Simulation summary

* (0001)-oriented α-Al₂O₃ with a hydroxylated surface (15.3 bridging OH sites/nm²), band of the antisymmetric Al-O stretch of OH bonded to two Al (one mode per cell) at the reacting site after the step O-H* + O-HfCl3* → (O)2HfCl2* + HCl (earlier: HfCl4 binds at O-H and loses Cl as HCl), 1.4 nm² supercell: rev-vdW-DF2 (remark: such values missed their lab check in r2SCAN+rVV10; the product may have lower forms; less sure, as it couples to atoms that were held) band position (harmonic approximation) 605 cm-1
* AlN(0001), with NH2 on three in four of the top Al atoms and NH3 on the rest, recoil ejection of NH3 from the surface, kick along the outward normal to the group NH3 as a whole, which has 1 N-Al bond to the surface and whose N lies 0.61 Å below the highest atom, 1.00 nm² cell at 0 K, one trajectory after a recoil of 2.618 eV: r2SCAN molecular dynamics (remark: may be off, as the trajectory didn't conserve energy well) kinetic energy of NH₃ along the surface normal at t = 154.3 fs 0.16 eV
* the gas-phase dissociative ionization e⁻ + ZrCl3(NiPr2) → ZrCl2(NiPr2) + Cl⁺ + 2 e⁻: ωB97M-V//ωB97X-D3(BJ) (remark: not checked against measurements) thermochemical threshold at 0 K 18.09 eV
* polar orthorhombic (Pca21) ZrO2 with Mg on 3.12% of the cation sites and W on 3.12% of the cation sites, stress-free, one quasi-random Zr30MgWO64 cell, uniform polarization reversal through the tetragonal structure: r²SCAN (remark: the same calculation in r2SCAN+rVV10 missed its lab check; real films switch at far lower fields) intrinsic Ec from the steepest slope of the path (forward) 5.7 MV/cm, Ec,int from the path's maximum slope, backward direction 9.7 MV/cm
* a single Au adatom at a close-packed step of Ta(110): GGA-PBEsol distance to the closest Ta atom at the foot of the step 2.63 Å, net Bader charge at the bottom of the step -0.90 e, absolute Hirshfeld spin magnetic moment at the base of the step 0.00 μ_B
* gaseous BHF, name: fluorohydridoboron: binary-encounter-Bethe (BEB) theory on Hartree-Fock orbitals with an ωB97M-V threshold (remark: this method missed its lab check) maximum of the total ionization cross section σ_ion(E) for electron collisions 3.17 Å²
* CH₃CH₂I* → CH₃CHI* + H* on Rh(111) precovered with 9.9 F/nm², 1.01 nm² surface supercell: harmonic transition-state theory on r2SCAN+rVV10//rev-vdW-DF2 (remark: the same calculation in rev-vdW-DF2 missed its lab check on clean surfaces' barriers; an adsorbed state may be short-lived; the slab's lower magnetic state isn't used) log10 of the reverse rate constant in s⁻¹ at 300 °C, per site at unit coverages 8.5
* a single Hf adatom at a B step (with a triangular microfacet) of Al(111): RPBE (remark: the same calculation in r2SCAN+rVV10 missed its lab check on barriers; the adatom is metastable, as it's lower once it enters or rearranges the surface) terrace hopping barrier, upper terrace 0.169 eV, ledge diffusion barrier, hopping at the foot of the step 0.183 eV, energy barrier for an adatom at the upper step edge to hop down to the lower terrace 0.864 eV, saddle-point energy for hopping down the step relative to the terrace-diffusion saddle point 0.838 eV, downhill exchange barrier at the step, from the upper edge 0.033 eV, EES (exchange), descent saddle relative to terrace saddle 0.008 eV
* a single Cl adatom on Zr(0001): transition-state theory on PBEsol (remark: the same calculation in r2SCAN+rVV10 missed its lab check on barriers) hopping rate per path in the easiest direction at 25 °C 1.4e+10 s⁻¹, hopping rate per path in the easiest direction at 100 °C 4e+10 s⁻¹, hopping rate per path in the easiest direction at 250 °C 1.4e+11 s⁻¹
* wurtzite GaN [P63mc], Fe on Ga's site next to O on N's site, in its lowest form at each charge: r²SCAN (remark: not checked against measurements) lowest diagonal component of the elastic dipole tensor in its principal axes, for charge state +1 and a Fermi level at the valence band edge (positive if it swells the crystal) -0.8 eV, intermediate principal value of the elastic dipole tensor (positive = expansive) for charge state +1, Fermi level at the VBM 2.8 eV, maximum principal elastic dipole, charge +1, EF − E_VBM = 0 (positive for expansion) 4.0 eV
* gaseous tBuNH2, name: tert-butylamine: binary-encounter-Bethe (BEB) theory on G0W0 levels//ωB97X-D3(BJ) (remark: this method missed its lab check) maximum of the total ionization cross section σ_ion(E) for electron collisions 14.5 Å²
* amorphous In-Ga oxide (In:Ga = 1:1), O atom (bonded to 3 Ga; 3.12 Å from the defect) at interstitial H (charge +1; as a hydroxyl; nearest metals Ga at 2.4 Å, In at 2.6 Å, In at 2.6 Å, In at 2.7 Å and In at 2.9 Å): r²SCAN (remark: such values missed their lab check; a learned potential made the glass) ¹⁷O quadrupole coupling constant (C_Q) 5.03 MHz, quadrupole asymmetry parameter η 0.53
* gaseous BMe2Et, name: ethyldimethylborane: G0W0@ωB97X-D3(BJ)//ωB97X-D3(BJ) (remark: not checked against measurements) ionization energy of occupied level 11, counted from the highest, degenerate levels grouped 20.3 eV, ionization energy of occupied level 12, counted from the highest, degenerate levels grouped 22.0 eV, ionization energy of occupied level 13, counted from the highest, degenerate levels grouped 22.8 eV, ionization energy of occupied level 14, counted from the highest, degenerate levels grouped 24.1 eV
* hydroxylated (1̄11) surface of monoclinic HfO₂ with 2.3 terminal and 2.3 bridging OH groups per nm², N atom (bonded to 2 C and Hf; accepting an H bond from O; one of 2 alike) of intact adsorbed HfCp(NMe2)3, surface concentration Γ = 0.76 nm⁻²: HSE06 ΔSCF on r2SCAN+rVV10 geometries (remark: not checked against measurements) nitrogen 1s core-electron binding-energy shift relative to N bonded to 2 C and Hf in gaseous HfCp(NMe2)3, averaged over 3 such atoms 0.30 eV
* amorphous In-Ga-Zn-O (In:Ga:Zn = 3:1:1), O atom (bonded to 2 In and 1 Zn; 1.93 Å from the defect) at an O vacancy holding two H (charge +2; as one H on metal and a hydroxyl; the missing O was bonded to 2 In and 1 Ga; nearest metals Ga at 1.7 Å, In at 2.3 Å, In at 2.9 Å, In at 3.3 Å and Zn at 3.4 Å): r²SCAN (remark: such values missed their lab check; a learned potential made the glass; includes a lasting rearrangement of the glass) ¹⁷O quadrupole coupling constant (C_Q) -4.91 MHz, quadrupole asymmetry parameter η 0.82
* c-In₂O₃, Au atom occupying an In lattice site, In site with S₆ symmetry, neutral charge state, defect concentration 1 × 10²⁰ cm⁻³: r2SCAN + T-matrix and Boltzmann transport (remark: this method missed its lab check) drop in κ_lat at T = 300 K 12 %, increase in inverse thermal conductivity at 300 K 11 m K/kW